At the r2SCAN meta-GGA level, the (110) surface of CoNiCu in I4mm (3.5 Å film) shows a work function of 4.7 eV.